Computed values

Within MACE-MPA-0 (machine-learned potential), NiNb in #129 is found to have a G_Hill of 46.36 GPa, a Hill-averaged Young's modulus of 125.9 GPa, a second-order elastic constant C11 of 166.7 GPa, a second-order elastic constant C12 of 136.9 GPa, a second-order elastic constant C13 of 121.2 GPa and a second-order elastic constant C33 of 249.5 GPa. Experiment gives NiNb (amorphous) a Young's modulus of 132 GPa (298 K).

BeSiAs2 in #31 was studied in GGA-PBEsol, where its G_Hill equals 55.38 GPa, its Hill-averaged Young's modulus equals 134.8 GPa, its Γ-point frequency of the computational cell's topmost phonon branch equals 563.0 1/cm, its VRH Poisson's ratio equals 0.217, its polycrystalline longitudinal elastic wave velocity vl equals 6.106 km/s and its shear sound speed (polycrystalline) equals 3.672 km/s.

Within GGA-PBEsol, BeMgSi2P4 in #82 is found to have a G_Hill of 45.73 GPa, a Hill-averaged Young's modulus of 116.5 GPa, a second-order elastic constant C11 of 128.8 GPa, a second-order elastic constant C12 of 61.06 GPa, a second-order elastic constant C13 of 66.26 GPa and a second-order elastic constant C33 of 128.9 GPa.

Ga2ZnHf in #123 was studied in PET-OMat-S (machine-learned potential), where its G_Hill equals 53.95 GPa, its Hill-averaged Young's modulus equals 136.9 GPa, its second-order elastic constant C11 equals 168.1 GPa, its second-order elastic constant C12 equals 59.85 GPa, its second-order elastic constant C13 equals 62.34 GPa and its second-order elastic constant C33 equals 182.9 GPa.

Sr4Ti2MoRuO12 in I4/mmm was studied in HSE, where its G_Hill equals 103.9 GPa, its Hill-averaged Young's modulus equals 262.3 GPa, its Γ-point frequency of the computational cell's topmost phonon branch equals 821.5 1/cm, its VRH Poisson's ratio equals 0.262, its polycrystalline longitudinal elastic wave velocity vl equals 7.477 km/s and its shear sound speed (polycrystalline) equals 4.245 km/s.

Al3In2P2As3 in #44 was studied in SevenNet-0 (machine-learned potential), where its G_Hill equals 26.25 GPa, its Hill-averaged Young's modulus equals 69.20 GPa, its VRH Poisson's ratio equals 0.318, its Vickers hardness predicted by an empirical model equals 3.964 GPa, its polycrystalline longitudinal elastic wave velocity vl equals 4.926 km/s and its shear sound speed (polycrystalline) equals 2.545 km/s.

Within SevenNet-0 (machine-learned potential), TlMnVCl6 in P312 is found to have a G_Hill of 7.46 GPa, a Hill-averaged Young's modulus of 20.25 GPa, a second-order elastic constant C11 of 38.06 GPa, a second-order elastic constant C12 of 19.21 GPa, a second-order elastic constant C13 of 18.18 GPa and a second-order elastic constant C33 of 28.63 GPa.

Within PET-OMat-S (machine-learned potential), Ni6AuPd5Co2 in #5 is found to have a G_Hill of 63.51 GPa, a Hill-averaged Young's modulus of 169.8 GPa, a Γ-point frequency of the computational cell's topmost phonon branch of 257.5 1/cm, an alloy formation enthalpy from the Imm2 parent compounds CoPd3Ni3 and CoAu3Ni3 of -8.038 meV atom⁻¹, a VRH Poisson's ratio of 0.337 and a polycrystalline longitudinal elastic wave velocity vl of 4.867 km/s.

CuNi2Ru2Fe in #5 was studied in PET-OMat-S (machine-learned potential) (remark: not the ground state), where its G_Hill equals 82.20 GPa, its Hill-averaged Young's modulus equals 209.3 GPa, its Γ-point frequency of the computational cell's topmost phonon branch equals 263.3 1/cm, its alloy formation enthalpy from the C2 parent compounds Ru3Ni2Cu and Fe3Ni2Cu equals 44.07 meV atom⁻¹, its VRH Poisson's ratio equals 0.273 and its polycrystalline longitudinal elastic wave velocity vl equals 5.122 km/s.

Within GGA-PBEsol, AgSbS in #62 is found to have a G_Hill of 12.92 GPa, a Hill-averaged Young's modulus of 35.74 GPa, a VRH Poisson's ratio of 0.383, a polycrystalline longitudinal elastic wave velocity vl of 3.501 km/s, a shear sound speed (polycrystalline) of 1.526 km/s and an elastic Debye temperature θD of 172.9 K.

Within GGA-PBEsol, Sr3As2 in #71 is found to have a G_Hill of 11.00 GPa, a Hill-averaged Young's modulus of 29.07 GPa, a VRH Poisson's ratio of 0.321, a polycrystalline longitudinal elastic wave velocity vl of 3.444 km/s, a shear sound speed (polycrystalline) of 1.768 km/s and an elastic Debye temperature θD of 173.9 K.

TaNi6Cu5 in P2/m was studied in SevenNet-l3i5 (machine-learned potential), where its G_Hill equals 64.24 GPa, its Hill-averaged Young's modulus equals 172.2 GPa, its VRH Poisson's ratio equals 0.340, its polycrystalline longitudinal elastic wave velocity vl equals 5.126 km/s, its shear sound speed (polycrystalline) equals 2.522 km/s and its elastic Debye temperature θD equals 371.8 K.